Computed values

When the reaction CH3OH* → CH3O* + H* on Ir(111) precovered with 3.9 CO per nm² (1.03 nm² cell) is calculated with rev-vdW-DF2 (remark: this method missed its lab check on clean surfaces' barriers), the forward barrier E_a,fwd, referenced to the adsorbed reactant is 0.73 eV, the reverse E_a relative to isolated adsorbed products is 0.43 eV and the transition-state destabilisation relative to the clean surface, both energies referenced to the gas (positive = less stable) is 0.15 eV. We ran optB88-vdW//rev-vdW-DF2 on the reaction Cu(iPr-amd)* → Cu(CH3CH(CH2)NC(CH3)NCH(CH3)CH3)* + H* on Al-terminated θ-CuAl2(001) precovered with 16.4 H per nm² (1.83 nm² cell, iPr-amd: N,N'-diisopropylacetamidinate) (remark: the same calculation in rev-vdW-DF2 missed its lab check on clean surfaces' barriers; the surface itself rearranges; the layer rearranges into a higher form than its reference, and a lower one may exist; may include a further rebuilding of the surface) and found that its forward barrier E_a,fwd, referenced to the adsorbed reactant is 1.99 eV and its transition-state destabilisation relative to the clean surface, both energies referenced to the gas (positive = less stable) is 0.58 eV. When the dissociation step *W(CH3)2(CH) → *W(CH3)(CH) + *CH3 on the (110) facet of W is calculated with rev-vdW-DF2 (remark: this method missed its lab check; an earlier saddle may be higher), the forward barrier E_a,fwd, referenced to the adsorbed reactant is 0.53 eV. We ran r²SCAN+rVV10//rev-vdW-DF2 on the surface reaction H2O* → OH* + H* over Ru(0001) at a chd coverage of 1.9 per nm² (1.59 nm² cell, chd: 1,3-cyclohexadiene) (remark: the same calculation in rev-vdW-DF2 missed its lab check on clean surfaces' barriers) and found that its forward barrier E_a,fwd, referenced to the adsorbed reactant is 0.63 eV and its reverse E_a relative to isolated adsorbed products is 1.30 eV.